Simulation summary

formula; space group; method; volume [Å³/atom]
Co3Ga; I4/mmm; DFT-PBEsol; 11